Calculated properties

Calculations on MnCuPt8 (P4/m) with PBEsol+SOC (remark: not the ground state) yield a D(E) averaged from about 0.4 eV below to about 0.4 eV above EF of 1.053 states/eV per atom, a highest spin moment of any atom of 3.658 μB and a maximum on-site orbital magnetic moment (absolute value) of 0.045 μB.

With GGA-PBEsol, we obtain for Ta4Nb4NiPd3 (I4mm) (at 6 GPa) a D(E) averaged from about 0.4 eV below to about 0.4 eV above EF of 0.752 states/eV per atom.

With r2SCAN+rVV10, we obtain for Co2 Cu2 Ni1 Ta1 (Imm2) a D(E) averaged from about 0.4 eV below to about 0.4 eV above EF of 0.782 states/eV per atom, a degree of spin polarisation around EF of -37.33 %, a highest spin moment of any atom of 1.433 μB and an enthalpy of mixing ΔH_mix from the F-43m end members TaNiCu4 and TaNiCo4 of 67.01 meV/atom.

With r²SCAN, we obtain for N6 Ti1 W1 Zr4 (P4mm) (on the lattice of HfZr4TiN6) a D(E) averaged from about 0.4 eV below to about 0.4 eV above EF of 0.437 states/eV per atom.

With BEEF-vdW, we obtain for Mn2Pt3Cu (P4/mmm) a D(E) averaged from about 0.4 eV below to about 0.4 eV above EF of 0.575 states/eV per atom and a highest spin moment of any atom of 3.739 μB.

With HSE, we obtain for Nb1 Ta10 V1 (C2/m) a D(E) averaged from about 0.4 eV below to about 0.4 eV above EF of 1.062 states/eV per atom.

Calculations on Ta6As5P (P-62m) with WC yield a D(E) averaged from about 0.4 eV below to about 0.4 eV above EF of 0.185 states/eV per atom.

With r2SCAN+D3(BJ), we obtain for H1 I6 Os1 (C2/m) (at 2 GPa) a D(E) averaged from about 0.4 eV below to about 0.4 eV above EF of 0.874 states/eV per atom and an ω_max(Γ) of the simulation cell of 972.6 1/cm.

With GGA-PBEsol, we obtain for Rh5 Sn1 (Cmmm) (remark: doubtful: it relaxed to a cell whose proportions differ from the given one's by over 8%) a D(E) averaged from about 0.4 eV below to about 0.4 eV above EF of 1.182 states/eV per atom.

With GGA-PBEsol, we obtain for Al4 Ir6 Ta1 V1 (I4/mmm) (+2.4% uniaxial strain along [001]) a D(E) averaged from about 0.4 eV below to about 0.4 eV above EF of 0.384 states/eV per atom, a strain energy Es of 6.207 meV/atom and an applied uniaxial stress (σ > 0 for tension) of 6.083 GPa.

With AM05, we obtain for ordered Ta0.5Nb0.5Co3Al2 (I4/mmm) a D(E) averaged from about 0.4 eV below to about 0.4 eV above EF of 0.603 states/eV per atom.

Calculations on Mn3 Ni6 Pd2 Pt1 (C2/m) with r2SCAN+rVV10 yield a D(E) averaged from about 0.4 eV below to about 0.4 eV above EF of 0.631 states/eV per atom, a degree of spin polarisation around EF of -33.80 %, a highest spin moment of any atom of 3.832 μB and an enthalpy of mixing ΔH_mix from the P4/mmm end members MnPtNi2 and MnPdNi2 of -1.768 meV/atom.

With r2SCAN+rVV10, we obtain for Mg3Y6Cu2Ni (Cmmm) a D(E) averaged from about 0.4 eV below to about 0.4 eV above EF of 0.701 states/eV per atom.

With r²SCAN, we obtain for W4Si3Ge5 (Imm2) (at 5 GPa) a D(E) averaged from about 0.4 eV below to about 0.4 eV above EF of 0.163 states/eV per atom.

Calculations on Mn1 Pd1 (P4/mmm) with mBEEF yield a D(E) averaged from about 0.4 eV below to about 0.4 eV above EF of 0.410 states/eV per atom and a highest spin moment of any atom of 4.237 μB. In experiments on Mn1 Pd1 (CuAuI type, P4/mmm), the ordered moment is 4.4 μB (for Mn, 298 K, neutron diffraction).

With r²SCAN, we obtain for Se1 Zr1 (P63/mmc) a D(E) averaged from about 0.4 eV below to about 0.4 eV above EF of 0.379 states/eV per atom, an orientationally averaged unscreened plasma frequency of 3.304 eV, an in-plane Drude plasma frequency of 3.260 eV, an unscreened plasma frequency along c of 3.388 eV, a (ρλ)_avg over directions of 24.95 10⁻¹⁶ Ω m² and a ρ0λ within the basal plane of 25.87 10⁻¹⁶ Ω m².

Calculations on ordered Hf0.5Zr0.5Cr2 (F-43m) with AM05 yield a D(E) averaged from about 0.4 eV below to about 0.4 eV above EF of 0.781 states/eV per atom.

Calculations on S1 V2 (P4/nmm) with optB88-vdW yield a D(E) averaged from about 0.4 eV below to about 0.4 eV above EF of 0.729 states/eV per atom.

With HSE, we obtain for ZrRu3O8 (Immm) a D(E) averaged from about 0.4 eV below to about 0.4 eV above EF of 0.293 states/eV per atom.

With HSE, we obtain for ordered Ba0.5Sr0.5In0.75Ga0.25Al (I4mm) a D(E) averaged from about 0.4 eV below to about 0.4 eV above EF of 0.235 states/eV per atom and an enthalpy of mixing ΔH_mix from the P4mm end members BaSrGa2Al2 and BaSrIn2Al2 of 7.347 meV/atom.

Calculations on Mg1 Ni2 P2 (Fmmm) with GGA-PBEsol yield a D(E) averaged from about 0.4 eV below to about 0.4 eV above EF of 0.420 states/eV per atom.

Calculations on FeIr3Rh (Cm) with HSE (remark: not the ground state) yield a D(E) averaged from about 0.4 eV below to about 0.4 eV above EF of 0.530 states/eV per atom, a degree of spin polarisation around EF of 1.91 %, a highest spin moment of any atom of 3.654 μB and an enthalpy of mixing ΔH_mix from the I4/m end members FeIr4 and FeRh4 of -7.281 meV/atom.

With HISS, we obtain for Fe1 Mn1 Pt4 Ti2 (Cmmm) a D(E) averaged from about 0.4 eV below to about 0.4 eV above EF of 0.261 states/eV per atom, a degree of spin polarisation around EF of -9.09 %, a highest spin moment of any atom of 4.425 μB and an enthalpy of mixing ΔH_mix from the I4/mmm end members TiFePt2 and TiMnPt2 of 4.346 meV/atom.

Calculations on Fe1 Mn2 Nb3 Ru6 (Immm) with GGA-PBEsol (remark: doubtful: the average over energy may be far from the value at the Fermi level itself, and can even change the other way) yield a D(E) averaged from about 0.4 eV below to about 0.4 eV above EF of 0.753 states/eV per atom.